Relaxed structures from a DFT study of Fe on Si's site at the Si core of the 90° Shockley partial in SiC (F-43m)

They can include metastable forms and reference structures, such as a clean host or a free molecule. Learned potentials proposed many of the starting structures, and made any amorphous part.

The defect in the dipole's cell (C288FeSi287, net moment 4 μB), relaxed in r2SCAN:
576
Lattice="15.0888 -15.1411 0.0158 16.9147 15.1411 -0.0209 0 0 12.3218" pbc="T T T"
Si 17.463 -12.284 0.013
C 12.055 -10.417 0.011
Si 13.838 -9.78 0.01
C 8.443 -7.884 0.018
C 13.824 -7.884 0.007
Si 15.609 -7.255 0.006
C 15.645 -5.364 0.005
C 20.927 -5.377 0.005
Si 22.7 -4.784 0.022
Si 6.611 -4.69 0.015
Si 17.432 -4.734 0.003
C 22.754 -2.898 0.023
C 27.848 -2.917 0.007
C 6.548 -2.794 0.012
C 12.19 -2.825 0.001
C 17.537 -2.844 0
Si 2.886 -2.194 0.013
Si 14.027 -2.203 0.001
C 2.63 -0.307 0.032
C 14.274 -0.316 0.002
Si 0.82 0.322 0.004
Si 6.114 0.393 0.024
C 16.267 2.21 -0.003
C 27.269 2.157 0.005
Si 18.073 2.843 -0.006
Si 29.046 2.828 -0.006
Si 12.797 2.884 -0.004
C 18.149 4.734 0
C 23.548 4.682 0.029
C 12.849 4.751 0.003
Si 25.351 5.33 0.005
Si 14.619 5.37 0.001
Si 19.948 5.356 0.005
C 9.34 7.244 -0.003
C 14.631 7.25 0.005
C 19.967 7.255 0.003
Si 11.103 7.852 0.019
Si 16.398 7.886 -0.001
Si 21.758 7.89 0.008
C 11.083 9.715 0.047
C 16.365 9.774 -0.004
C 21.738 9.794 -0.002
Si 12.829 10.355 0.005
Si 18.131 10.41 -0.007
C 18.039 12.3 -0.014
Si 14.474 12.907 -0.017
Si 10.879 0.481 0.069
Si 23.543 2.756 0.065
Si 24.524 -2.323 0.17
C 25.058 -0.499 0.606
C 26.592 -0.494 1.316
Fe 8.668 0.463 1.281
C 13.055 -12.937 1.547
C 14.74 -10.407 1.549
C 20.032 -10.363 1.532
Si 16.507 -9.771 1.548
C 11.131 -7.89 1.549
C 16.492 -7.884 1.545
C 21.775 -7.876 1.538
Si 12.93 -7.256 1.548
Si 23.546 -7.291 1.55
Si 18.262 -7.249 1.544
C 12.966 -5.354 1.548
C 18.292 -5.367 1.543
Si 20.067 -4.751 1.545
Si 9.368 -4.67 1.517
Si 14.771 -4.732 1.545
C 20.149 -2.867 1.539
C 14.876 -2.838 1.545
C 9.41 -2.747 1.462
Si 11.309 -2.166 1.524
Si 16.693 -2.206 1.537
C 22.171 -0.381 1.488
C 16.928 -0.319 1.523
Si 13.457 0.335 1.543
Si 18.756 0.312 1.497
Si 30.179 0.311 1.511
C 3.268 2.231 1.534
C 13.624 2.219 1.536
C 18.954 2.2 1.527
C 8.421 2.397 1.498
Si 15.411 2.848 1.537
Si 20.791 2.805 1.532
Si 4.989 2.909 1.521
Si 10.169 2.932 1.541
C 15.487 4.735 1.54
C 20.843 4.709 1.542
C 26.244 4.664 1.54
C 10.217 4.791 1.537
Si 6.698 5.408 1.51
Si 11.981 5.378 1.546
Si 17.269 5.368 1.54
C 17.289 7.259 1.54
Si 13.746 7.872 1.547
Si 19.071 7.892 1.54
C 13.715 9.749 1.548
C 19.045 9.789 1.536
Si 15.465 10.395 1.536
Si 20.827 10.433 1.537
C 15.375 12.28 1.524
Si 17.115 12.93 1.524
C 16.894 14.821 1.517
Si 14.818 -12.296 1.55
Si 11.132 -9.807 1.553
Si 7.545 -7.234 1.561
C 23.543 -5.443 1.558
C 7.551 -5.302 1.551
Si 25.293 -4.837 1.625
C 3.837 -2.809 1.557
Si 21.924 -2.271 1.553
Si 26.967 -2.329 1.554
Si 5.629 -2.142 1.571
C 5.368 -0.251 1.603
C 11.66 -0.29 1.557
Si 3.498 0.346 1.56
Si 26.27 2.726 1.552
Si 22.652 5.328 1.568
C 11.988 7.242 1.556
C 22.667 7.251 1.55
C 25.265 -2.994 1.715
C 24.383 2.107 1.656
Si 23.92 0.233 1.869
C 29.282 -0.337 3.01
Si 21.338 0.269 3.017
Si 27.404 0.264 2.963
Si 7.573 2.972 3.032
C 15.719 -12.927 3.089
Si 17.468 -12.286 3.093
C 12.052 -10.425 3.089
C 17.396 -10.402 3.087
Si 13.835 -9.784 3.088
Si 19.15 -9.758 3.082
C 8.442 -7.888 3.098
C 13.824 -7.889 3.086
C 19.132 -7.885 3.083
Si 15.608 -7.257 3.085
Si 20.895 -7.27 3.081
Si 10.238 -7.237 3.087
C 15.646 -5.366 3.083
C 20.903 -5.412 3.084
C 10.258 -5.313 3.077
Si 22.67 -4.844 3.091
Si 12.078 -4.707 3.086
Si 17.431 -4.735 3.082
Si 6.655 -4.641 3.098
C 22.676 -3.018 3.088
C 27.851 -2.903 3.102
C 12.156 -2.804 3.09
C 17.534 -2.847 3.078
C 6.651 -2.676 3.1
Si 2.875 -2.197 3.089
Si 14.014 -2.195 3.085
Si 19.324 -2.222 3.075
Si 8.61 -2.118 3.053
C 2.636 -0.306 3.083
C 9.129 -0.337 3.058
C 14.263 -0.309 3.093
C 19.543 -0.334 3.054
Si 0.831 0.323 3.069
Si 10.833 0.35 3.111
Si 16.087 0.324 3.075
C 11.007 2.238 3.07
C 16.274 2.211 3.073
C 21.655 2.157 3.095
C 27.244 2.162 3.065
C 5.823 2.357 3.077
Si 18.079 2.841 3.07
Si 29.035 2.817 3.061
Si 12.777 2.855 3.08
C 12.842 4.735 3.084
C 18.154 4.734 3.077
C 23.544 4.68 3.129
C 7.57 4.825 3.059
Si 25.352 5.325 3.087
Si 9.338 5.402 3.074
Si 14.614 5.363 3.082
Si 19.953 5.358 3.082
C 14.628 7.244 3.085
C 9.338 7.256 3.082
C 19.976 7.263 3.08
Si 11.107 7.848 3.101
Si 16.396 7.883 3.081
Si 21.771 7.904 3.086
C 11.092 9.701 3.129
C 16.362 9.771 3.076
C 21.764 9.827 3.078
Si 12.828 10.358 3.094
Si 18.127 10.407 3.074
C 18.032 12.297 3.065
Si 14.469 12.916 3.056
Si 6.036 0.511 3.21
Si 23.531 2.757 3.185
Si 24.358 -2.347 3.267
C 23.844 -0.513 3.731
Si 8.123 0.508 4.301
C 22.303 -0.501 4.403
C 26.736 -0.381 4.548
C 13.04 -12.94 4.622
Si 14.81 -12.302 4.627
C 14.735 -10.411 4.629
C 20.027 -10.359 4.634
Si 11.151 -9.785 4.63
Si 16.504 -9.774 4.627
C 11.142 -7.879 4.625
C 16.489 -7.887 4.626
C 21.774 -7.869 4.626
Si 12.936 -7.251 4.625
Si 18.258 -7.253 4.622
Si 23.546 -7.28 4.637
Si 7.543 -7.237 4.639
C 12.972 -5.354 4.621
C 18.287 -5.373 4.623
C 23.545 -5.425 4.644
C 7.55 -5.309 4.637
Si 20.06 -4.764 4.622
Si 9.367 -4.679 4.635
Si 14.774 -4.73 4.622
C 20.135 -2.89 4.619
C 3.811 -2.831 4.626
C 9.405 -2.767 4.643
C 14.881 -2.84 4.618
Si 21.907 -2.327 4.61
Si 26.962 -2.272 4.632
Si 16.694 -2.204 4.617
Si 5.58 -2.147 4.63
C 16.927 -0.318 4.612
Si 3.427 0.337 4.644
Si 13.433 0.338 4.647
Si 18.734 0.316 4.598
Si 30.157 0.308 4.57
C 3.254 2.23 4.624
C 13.634 2.221 4.619
C 18.942 2.205 4.614
C 8.432 2.328 4.565
Si 15.418 2.847 4.616
Si 20.771 2.819 4.619
Si 26.34 2.805 4.638
Si 4.977 2.913 4.624
Si 10.188 2.908 4.604
C 15.491 4.735 4.62
C 20.836 4.719 4.626
C 26.279 4.709 4.623
C 10.212 4.772 4.61
Si 22.645 5.339 4.649
Si 6.693 5.414 4.601
Si 11.98 5.372 4.626
Si 17.272 5.365 4.619
C 11.987 7.238 4.638
C 17.289 7.256 4.62
C 22.663 7.256 4.631
Si 13.747 7.868 4.627
Si 19.069 7.886 4.62
C 13.718 9.742 4.627
C 19.038 9.78 4.614
Si 15.464 10.396 4.615
Si 20.817 10.421 4.615
C 15.373 12.286 4.602
Si 17.115 12.932 4.602
C 16.895 14.824 4.582
Si 25.302 -4.825 4.683
C 25.28 -2.973 4.739
Si 11.291 -2.155 4.652
C 5.176 -0.281 4.676
C 11.598 -0.27 4.693
C 24.557 2.141 4.741
Si 24.989 0.259 4.954
C 7.805 -0.289 5.994
Si 21.51 0.261 6.047
Si 8.319 -2.146 6.104
C 19.628 -0.336 6.099
C 29.366 -0.34 6.127
Si 16.092 0.323 6.149
Si 27.57 0.263 6.082
C 21.687 2.158 6.137
C 5.87 2.259 6.149
Si 7.583 2.941 6.109
C 7.574 4.797 6.133
Si 9.34 5.391 6.148
C 18.034 12.298 6.147
Si 14.474 12.907 6.144
C 15.709 -12.927 6.171
Si 17.457 -12.284 6.173
C 12.056 -10.418 6.172
C 17.393 -10.396 6.169
Si 13.838 -9.781 6.171
Si 19.144 -9.738 6.164
C 8.444 -7.886 6.179
C 13.824 -7.885 6.167
C 19.135 -7.865 6.164
Si 15.608 -7.255 6.166
Si 10.244 -7.249 6.168
Si 20.903 -7.246 6.163
C 15.645 -5.363 6.164
C 20.926 -5.374 6.167
C 10.277 -5.342 6.158
Si 22.7 -4.783 6.183
Si 6.601 -4.699 6.175
Si 12.091 -4.72 6.162
Si 17.432 -4.732 6.162
C 22.753 -2.898 6.184
C 27.848 -2.916 6.168
C 6.524 -2.808 6.171
C 12.197 -2.828 6.158
C 17.536 -2.842 6.158
Si 2.878 -2.196 6.173
Si 14.033 -2.199 6.16
Si 19.335 -2.219 6.151
C 2.62 -0.308 6.191
C 14.299 -0.315 6.16
Si 0.815 0.321 6.164
Si 6.043 0.362 6.186
C 16.275 2.212 6.157
C 27.269 2.156 6.166
C 11.072 2.35 6.153
Si 18.076 2.844 6.154
Si 23.543 2.756 6.226
Si 29.046 2.827 6.155
Si 12.823 2.9 6.158
C 18.151 4.734 6.161
C 23.548 4.681 6.19
C 12.866 4.766 6.165
Si 25.351 5.328 6.166
Si 14.628 5.379 6.162
Si 19.948 5.355 6.165
C 9.339 7.246 6.158
C 14.636 7.256 6.166
C 19.966 7.253 6.163
Si 11.103 7.854 6.18
Si 16.401 7.889 6.16
Si 21.756 7.886 6.169
C 11.083 9.716 6.208
C 16.365 9.775 6.157
C 21.731 9.787 6.159
Si 12.829 10.356 6.166
Si 18.13 10.409 6.154
Si 24.524 -2.323 6.331
Si 10.918 0.502 6.285
C 25.058 -0.499 6.767
Si 8.816 0.509 7.317
C 26.593 -0.494 7.477
C 9.415 -2.741 7.614
C 22.169 -0.38 7.649
C 8.447 2.322 7.629
C 13.055 -12.937 7.709
Si 14.816 -12.297 7.712
C 14.739 -10.407 7.711
C 20.027 -10.361 7.691
Si 11.133 -9.809 7.714
Si 16.506 -9.771 7.709
C 11.133 -7.894 7.71
C 16.491 -7.884 7.706
C 21.773 -7.874 7.699
Si 12.932 -7.258 7.709
Si 23.544 -7.29 7.711
Si 7.546 -7.234 7.721
Si 18.26 -7.248 7.705
C 12.969 -5.357 7.707
C 18.291 -5.366 7.704
C 23.542 -5.442 7.719
C 7.553 -5.301 7.71
Si 9.371 -4.669 7.671
Si 14.773 -4.731 7.706
Si 20.066 -4.749 7.706
C 20.148 -2.865 7.699
C 3.827 -2.815 7.719
C 14.881 -2.838 7.706
Si 21.924 -2.27 7.713
Si 26.967 -2.329 7.716
Si 11.339 -2.156 7.682
Si 16.696 -2.204 7.698
Si 5.611 -2.145 7.732
C 11.761 -0.301 7.737
C 16.935 -0.317 7.685
Si 3.478 0.344 7.725
Si 13.502 0.328 7.711
Si 18.759 0.313 7.658
Si 30.179 0.311 7.674
C 3.257 2.23 7.694
C 13.646 2.22 7.699
C 18.957 2.201 7.689
Si 26.27 2.726 7.713
Si 20.792 2.805 7.694
Si 4.976 2.91 7.677
Si 10.197 2.95 7.682
Si 15.423 2.851 7.699
C 15.493 4.737 7.702
C 20.844 4.71 7.704
C 26.244 4.664 7.701
C 10.217 4.798 7.698
Si 22.653 5.328 7.729
Si 6.692 5.41 7.669
Si 11.987 5.383 7.703
Si 17.273 5.369 7.701
C 11.988 7.245 7.717
C 17.29 7.26 7.702
C 22.667 7.251 7.711
Si 13.748 7.874 7.707
Si 19.071 7.891 7.702
C 13.716 9.75 7.709
C 19.042 9.787 7.698
Si 15.465 10.396 7.698
Si 20.823 10.43 7.698
C 15.375 12.281 7.686
Si 17.115 12.93 7.686
C 16.896 14.822 7.682
Si 25.292 -4.837 7.786
C 5.321 -0.258 7.773
C 24.383 2.107 7.817
C 25.265 -2.994 7.876
Si 23.919 0.233 8.029
C 9.111 -0.281 9.025
Si 27.404 0.264 9.125
C 17.395 -10.401 9.249
Si 13.835 -9.784 9.25
Si 19.148 -9.756 9.243
C 13.825 -7.889 9.248
C 19.13 -7.884 9.244
Si 15.608 -7.257 9.247
Si 20.893 -7.268 9.241
Si 10.239 -7.238 9.245
C 15.646 -5.366 9.245
C 20.902 -5.411 9.245
C 10.262 -5.312 9.232
Si 12.084 -4.71 9.245
Si 17.431 -4.734 9.244
C 22.676 -3.017 9.249
C 17.534 -2.846 9.24
Si 14.025 -2.195 9.247
Si 19.324 -2.221 9.238
Si 8.61 -2.107 9.184
C 19.543 -0.333 9.217
C 29.282 -0.337 9.173
Si 0.832 0.323 9.237
Si 10.869 0.347 9.229
Si 16.102 0.324 9.244
Si 21.339 0.27 9.179
C 11.012 2.237 9.216
C 16.279 2.212 9.239
C 27.245 2.162 9.226
C 5.815 2.361 9.226
Si 18.083 2.842 9.234
Si 29.035 2.817 9.223
Si 12.785 2.856 9.231
Si 7.569 2.96 9.171
C 12.844 4.735 9.242
C 18.156 4.736 9.239
C 7.575 4.812 9.2
Si 25.352 5.326 9.248
Si 9.338 5.404 9.232
Si 14.616 5.364 9.241
Si 19.955 5.359 9.243
C 14.629 7.245 9.245
C 9.337 7.256 9.243
C 19.977 7.265 9.241
Si 16.396 7.883 9.241
Si 21.772 7.906 9.247
C 16.362 9.771 9.238
C 21.766 9.83 9.238
Si 18.128 10.408 9.236
C 18.032 12.297 9.228
Si 14.469 12.916 9.217
C 15.718 -12.927 9.252
Si 17.467 -12.286 9.255
C 12.052 -10.425 9.251
C 8.443 -7.887 9.259
Si 22.669 -4.843 9.252
Si 6.657 -4.638 9.255
C 27.851 -2.903 9.263
C 12.17 -2.811 9.25
C 6.655 -2.668 9.253
Si 2.876 -2.197 9.254
C 2.639 -0.305 9.259
C 14.294 -0.31 9.267
C 21.656 2.158 9.257
Si 23.532 2.757 9.347
C 23.545 4.681 9.29
Si 11.106 7.848 9.262
C 11.092 9.701 9.29
Si 12.828 10.358 9.255
Si 24.357 -2.347 9.428
Si 6.018 0.511 9.354
C 23.844 -0.513 9.892
Si 8.12 0.523 10.344
C 22.303 -0.501 10.565
C 26.735 -0.381 10.709
Si 30.157 0.308 10.733
C 8.424 2.331 10.698
Si 10.173 2.905 10.744
C 16.894 14.824 10.747
C 13.041 -12.94 10.785
Si 14.811 -12.302 10.79
C 14.736 -10.411 10.791
C 20.029 -10.357 10.791
Si 11.151 -9.784 10.792
Si 16.505 -9.774 10.789
C 11.141 -7.877 10.786
C 16.489 -7.887 10.787
C 21.776 -7.872 10.78
Si 12.936 -7.251 10.787
Si 18.259 -7.253 10.784
Si 23.546 -7.28 10.798
Si 7.545 -7.233 10.799
C 12.972 -5.354 10.783
C 18.287 -5.374 10.785
C 23.545 -5.426 10.805
C 7.554 -5.302 10.795
Si 20.06 -4.764 10.784
Si 25.302 -4.825 10.844
Si 9.372 -4.674 10.783
Si 14.775 -4.732 10.785
C 20.135 -2.89 10.781
C 3.823 -2.825 10.787
C 9.422 -2.752 10.772
C 14.883 -2.841 10.784
Si 21.907 -2.327 10.772
Si 26.962 -2.272 10.793
Si 11.299 -2.172 10.802
Si 16.696 -2.205 10.781
Si 5.599 -2.14 10.795
C 11.568 -0.28 10.834
C 16.931 -0.318 10.782
Si 3.447 0.34 10.816
Si 13.438 0.34 10.799
Si 18.737 0.316 10.764
C 3.26 2.231 10.785
C 13.623 2.219 10.78
C 18.944 2.206 10.778
Si 15.415 2.847 10.777
Si 20.772 2.82 10.782
Si 26.34 2.806 10.799
Si 4.981 2.917 10.781
C 15.487 4.734 10.781
C 20.837 4.721 10.788
C 26.28 4.71 10.784
C 10.211 4.768 10.767
Si 22.646 5.341 10.811
Si 6.697 5.41 10.754
Si 11.977 5.369 10.783
Si 17.271 5.365 10.78
C 11.986 7.235 10.798
C 17.289 7.256 10.781
C 22.665 7.259 10.792
Si 13.746 7.866 10.787
Si 19.071 7.888 10.781
C 13.718 9.741 10.788
C 19.042 9.783 10.775
Si 15.464 10.396 10.777
Si 20.823 10.426 10.776
C 15.374 12.286 10.764
Si 17.115 12.932 10.764
C 25.279 -2.973 10.9
C 5.213 -0.272 10.854
C 24.557 2.141 10.902
Si 24.989 0.259 11.115
C 7.955 -0.311 12.004
Si 8.359 -2.142 12.248
Si 21.511 0.26 12.209
Si 27.569 0.263 12.242
C 15.714 -12.927 12.332
C 17.396 -10.396 12.33
Si 19.149 -9.74 12.325
C 19.137 -7.866 12.325
Si 20.906 -7.25 12.323
Si 10.242 -7.245 12.328
C 10.273 -5.334 12.316
Si 12.089 -4.72 12.324
Si 19.336 -2.22 12.313
C 19.63 -0.337 12.263
C 29.364 -0.34 12.288
Si 16.082 0.322 12.313
C 21.687 2.158 12.298
C 5.879 2.272 12.305
C 11.019 2.314 12.31
Si 7.594 2.944 12.273
C 7.575 4.804 12.283
Si 9.341 5.389 12.309
